{"compound": "NiS6Ti3 (11-20)", "space_group": "#148", "system": "8.6-Å-thick slab", "method": "vdW-DF2", "remark": "doubtful: it includes the strain energy of another functional's geometry", "surface energy γ [J/m2]": 0.48}
{"compound": "HfTaC2", "space_group": "P4/nmm", "system": "(100) surface, 9.6 Å film", "method": "HSE03", "remark": "doubtful: it includes the strain energy of another functional's geometry", "surface energy γ [J/m2]": 3.64}
{"compound": "CaGePRh2 (100)", "space_group": "#107", "system": "4.0-Å-thick slab", "method": "DFT (r2SCAN)", "surface energy γ [J/m2]": 1.40}
{"compound": "PdV4 (100)", "space_group": "#69", "system": "7.7-Å-thick slab", "method": "WC", "remark": "doubtful: it includes the strain energy of another functional's geometry", "surface energy γ [J/m2]": 2.70}
{"compound": "Pb2S3Sn (100)", "space_group": "#44", "system": "8.3-Å-thick slab", "method": "PET-OMat-S (machine-learned potential)", "surface energy γ [J/m2]": 0.21}
{"compound": "Al5Co4Ta (110)", "space_group": "#123", "system": "4.0-Å-thick slab", "method": "DFT (PBEsol)", "surface energy γ [J/m2]": 2.40}
{"compound": "CrMo3Nb4 (110)", "space_group": "#123", "system": "6.7-Å-thick slab", "method": "DFT (r2SCAN)", "remark": "doubtful: it includes the strain energy of another functional's geometry", "surface energy γ [J/m2]": 2.63}
{"compound": "CoRu3Sc4 (100)", "space_group": "#139", "system": "6.7-Å-thick slab", "method": "DFT (PBEsol)", "surface energy γ [J/m2]": 2.14}
{"compound": "LiPo2Y (11-20)", "space_group": "#166", "system": "13.1-Å-thick slab", "method": "HSE12", "remark": "doubtful: it includes the strain energy of another functional's geometry", "surface energy γ [J/m2]": 0.53}
{"compound": "Au4InSn2", "space_group": "Pbam", "system": "(010) surface, 15.6 Å film", "method": "DFT (r2SCAN)", "surface energy γ [J/m2]": 0.66}
{"compound": "Ca4Ga2N (101)", "space_group": "#141", "system": "9.3-Å-thick slab", "method": "DFT (PBEsol)", "surface energy γ [J/m2]": 0.75}
{"compound": "Nb2WCrC2", "space_group": "P4mm", "system": "(110) surface, 4.4 Å film", "method": "DFT (PBEsol)", "surface energy γ [J/m2]": 2.55}
{"compound": "InPd7 (100)", "space_group": "#139", "system": "7.8-Å-thick slab", "method": "DFT (r2SCAN)", "surface energy γ [J/m2]": 1.61}
{"compound": "Ir4Ni (100)", "space_group": "#87", "system": "14.9-Å-thick slab", "method": "PET-OMat-S (machine-learned potential)", "surface energy γ [J/m2]": 3.11}
{"compound": "Al2Ga2N3P (11-20)", "space_group": "#160", "system": "6.5-Å-thick slab", "method": "HISS", "remark": "doubtful: it includes the strain energy of another functional's geometry", "surface energy γ [J/m2]": 1.02}
{"compound": "Hf5In3 (110)", "space_group": "#123", "system": "8.7-Å-thick slab", "method": "r2SCAN+D3(BJ)", "remark": "doubtful: it includes the strain energy of another functional's geometry", "surface energy γ [J/m2]": 1.89}
{"compound": "Mg4NiO5 (100)", "space_group": "#12", "system": "12.8-Å-thick slab", "method": "r2SCAN+rVV10", "remark": "doubtful: it includes the strain energy of another functional's geometry", "surface energy γ [J/m2]": 3.63}
{"compound": "Mg4Au2In", "space_group": "R-3m", "system": "(10-11) surface, 4.0 Å film", "method": "hybrid DFT (HSE06)", "remark": "doubtful: it includes the strain energy of another functional's geometry", "surface energy γ [J/m2]": 0.86}
{"compound": "CoCuNi (110)", "space_group": "#99", "system": "6.9-Å-thick slab", "method": "hybrid DFT (HSE06)", "remark": "doubtful: it includes the strain energy of another functional's geometry", "surface energy γ [J/m2]": 1.39}
{"compound": "Ni2RuSi4W2 (11-20)", "space_group": "#156", "system": "7.8-Å-thick slab", "method": "DFT (r2SCAN)", "surface energy γ [J/m2]": 1.91}
{"compound": "FeNi5", "space_group": "P4/mmm", "system": "(101) surface, 11.9 Å film", "method": "DFT (r2SCAN)", "surface energy γ [J/m2]": 2.46}
{"compound": "CuMg4Zn (100)", "space_group": "#97", "system": "9.8-Å-thick slab", "method": "optB88-vdW", "remark": "doubtful: it includes the strain energy of another functional's geometry", "surface energy γ [J/m2]": 0.93}
{"compound": "ZrTiO4", "space_group": "C2/m", "system": "(001) surface, 14.4 Å film", "method": "DFT (PBEsol)", "surface energy γ [J/m2]": 1.29}
{"compound": "As3GaIn3P (11-20)", "space_group": "#156", "system": "10.5-Å-thick slab", "method": "PBEsol+D3(BJ)", "remark": "doubtful: it includes the strain energy of another functional's geometry", "surface energy γ [J/m2]": 0.79}
{"compound": "Au4CaPd2 (101)", "space_group": "#139", "system": "8.4-Å-thick slab", "method": "rev-vdW-DF2", "remark": "doubtful: it includes the strain energy of another functional's geometry", "surface energy γ [J/m2]": 1.32}
{"compound": "CrHfSi (100)", "space_group": "#62", "system": "13.3-Å-thick slab", "method": "SevenNet-l3i5 (machine-learned potential)", "surface energy γ [J/m2]": 2.64}
{"compound": "HfN2Y (11-20)", "space_group": "#166", "system": "4.9-Å-thick slab", "method": "r2SCAN+SOC", "surface energy γ [J/m2]": 2.81}
{"compound": "Rh2ScSi2 (100)", "space_group": "#139", "system": "7.9-Å-thick slab", "method": "r2SCAN+rVV10", "remark": "doubtful: it includes the strain energy of another functional's geometry", "surface energy γ [J/m2]": 2.36}
{"compound": "BaUTe4", "space_group": "C2/m", "system": "(100) surface, 6.1 Å film", "method": "DFT (PBEsol)", "surface energy γ [J/m2]": 0.43}
{"compound": "ZrTi2V2N5", "space_group": "I4/mmm", "system": "(110) surface, 8.5 Å film", "method": "TM", "remark": "doubtful: it includes the strain energy of another functional's geometry", "surface energy γ [J/m2]": 1.38}
{"compound": "MoPd5 (010)", "space_group": "#65", "system": "11.6-Å-thick slab", "method": "DFT-LDA", "remark": "doubtful: it includes the strain energy of another functional's geometry", "surface energy γ [J/m2]": 1.94}
{"compound": "Ba5In2Zn (010)", "space_group": "#55", "system": "7.1-Å-thick slab", "method": "DFT (PBEsol)", "surface energy γ [J/m2]": 0.37}